DFT results

Formula & Space group & Case & Functional & Remark & Result \\
\hline
tetragonal AuCuBi(100) & P4/nmm, #129 & 4.2-Å-thick slab & GGA-PBE & - & near-Fermi-level density of states (DOS, window half-width ≈ 0.2 eV) 0.540 states/eV per atom \\
Ag (elemental silver) & - & (111) surface slab, ~10 Å thick & GGA-PBE & - & near-Fermi-level density of states (DOS, window half-width ≈ 0.2 eV) 0.299 states/eV per atom \\
orthorhombic PdNiGe2(100) & Pmn21, #31 & 3.5-Å-thick slab & r²SCAN & - & near-Fermi-level density of states (DOS, window half-width ≈ 0.2 eV) 0.613 states/eV per atom \\
hexagonal Co3Ge2 & P-6m2, #187 & - & r²SCAN & - & near-Fermi-level density of states (DOS, window half-width ≈ 0.2 eV) 0.884 states/eV per atom; spin polarization ratio near the Fermi energy -55.92 %; maximum spin magnetic moment on a single atom 1.407 μB \\
tetragonal Si4C(100) & I-4m2, #119 & 5.3-Å-thick slab & DFT-LDA & - & near-Fermi-level density of states (DOS, window half-width ≈ 0.2 eV) 0.438 states/eV per atom \\
monoclinic Ni3Al4(001) & C2/m, #12 & 13.6-Å-thick slab & vdW-DF2 & doubtful & near-Fermi-level density of states (DOS, window half-width ≈ 0.2 eV) 0.490 states/eV per atom \\
fcc copper(110) & - & 3.8-Å-thick slab & LDA (VWN) & doubtful & near-Fermi-level density of states (DOS, window half-width ≈ 0.2 eV) 0.360 states/eV per atom \\
Mo (molybdenum) & - & (111) surface slab, ~13 Å thick & MS2 & - & near-Fermi-level density of states (DOS, window half-width ≈ 0.2 eV) 0.811 states/eV per atom \\
monoclinic TaMoO4 & Pm, #6 & - & rSCAN & - & near-Fermi-level density of states (DOS, window half-width ≈ 0.2 eV) 0.293 states/eV per atom \\
monoclinic AgAl6(100) & C2/m, #12 & 4.3-Å-thick slab & GGA-PBEsol & - & near-Fermi-level density of states (DOS, window half-width ≈ 0.2 eV) 0.522 states/eV per atom \\
TiSi (titanium monosilicide) & - & (100) surface slab, ~10 Å thick & DFT-LDA & - & near-Fermi-level density of states (DOS, window half-width ≈ 0.2 eV) 0.582 states/eV per atom \\
Ni2GeSi & Pmn21 & (100) surface, 10.2 Å film & vdW-DF-cx & - & near-Fermi-level density of states (DOS, window half-width ≈ 0.2 eV) 0.393 states/eV per atom \\
CrB-type tantalum monoboride(001) & - & 4.7-Å-thick slab & r²SCAN & - & near-Fermi-level density of states (DOS, window half-width ≈ 0.2 eV) 0.333 states/eV per atom \\
hexagonal NbSSe & P63mc, #186 & - & SCAN & - & near-Fermi-level density of states (DOS, window half-width ≈ 0.2 eV) 0.874 states/eV per atom \\
orthorhombic TiMo(100) & Cmmm, #65 & 9.4-Å-thick slab & GGA-PBE & - & near-Fermi-level density of states (DOS, window half-width ≈ 0.2 eV) 1.271 states/eV per atom \\
Na2Au & I4/mcm & (101) surface, 6.5 Å film & vdW-DF-cx & - & near-Fermi-level density of states (DOS, window half-width ≈ 0.2 eV) 0.308 states/eV per atom \\
orthorhombic TiGeSi(110) & F222, #22 & 8.5-Å-thick slab & AM05 & - & near-Fermi-level density of states (DOS, window half-width ≈ 0.2 eV) 0.568 states/eV per atom \\
monoclinic Cu4Al3 & C2/m, #12 & - & GGA-PBEsol & - & near-Fermi-level density of states (DOS, window half-width ≈ 0.2 eV) 0.254 states/eV per atom \\
NiSi2 & Fm-3m & (111) surface, 15.6 Å film & GGA-PBEsol & - & near-Fermi-level density of states (DOS, window half-width ≈ 0.2 eV) 0.327 states/eV per atom \\
orthorhombic HfWO4(010) & Cmmm, #65 & 6.9-Å-thick slab & r²SCAN & - & near-Fermi-level density of states (DOS, window half-width ≈ 0.2 eV) 0.398 states/eV per atom \\
CuAu-type NaBi(110) & - & 12.0-Å-thick slab & PBE+D3 & - & near-Fermi-level density of states (DOS, window half-width ≈ 0.2 eV) 0.529 states/eV per atom \\
tetragonal Zr2TaC2N(001) & I4/mmm, #139 & 20.5-Å-thick slab & GGA-PBEsol & - & near-Fermi-level density of states (DOS, window half-width ≈ 0.2 eV) 0.292 states/eV per atom \\
TiNbCu2 & P2/m & - & GGA-PBEsol & - & near-Fermi-level density of states (DOS, window half-width ≈ 0.2 eV) 0.818 states/eV per atom \\
orthorhombic Al2InGaTe3Se(010) & Immm, #71 & 5.8-Å-thick slab & DFT-LDA & - & near-Fermi-level density of states (DOS, window half-width ≈ 0.2 eV) 0.396 states/eV per atom \\
WTiO4 & I-4m2 & - & GGA-PBEsol & - & near-Fermi-level density of states (DOS, window half-width ≈ 0.2 eV) 0.290 states/eV per atom \\
monoclinic AgIn & C2/m, #12 & - & WC & - & near-Fermi-level density of states (DOS, window half-width ≈ 0.2 eV) 0.327 states/eV per atom \\
Mg3Li2Au & P-3m1 & (10-10) surface, 12.0 Å film & GGA-PBEsol & - & near-Fermi-level density of states (DOS, window half-width ≈ 0.2 eV) 0.416 states/eV per atom \\
trigonal HfZr2N3(10-10) & P-3m1, #164 & 11.1-Å-thick slab & r²SCAN+SOC & - & near-Fermi-level density of states (DOS, window half-width ≈ 0.2 eV) 0.334 states/eV per atom \\
rhombohedral antimony & R-3m, #166 & - & PBEsol+SOC & doubtful & near-Fermi-level density of states (DOS, window half-width ≈ 0.2 eV) 0.072 states/eV per atom \\
orthorhombic ZrTiSi2 & Pmn21, #31 & - & RPBE & - & near-Fermi-level density of states (DOS, window half-width ≈ 0.2 eV) 0.296 states/eV per atom \\
orthorhombic Ge5C & Imm2, #44 & - & RPBE & - & near-Fermi-level density of states (DOS, window half-width ≈ 0.2 eV) 0.069 states/eV per atom \\
trigonal ScCoTeSe & P3m1, #156 & - & DFT-LDA & - & near-Fermi-level density of states (DOS, window half-width ≈ 0.2 eV) 0.767 states/eV per atom; average vF 2.984 10⁵ m/s \\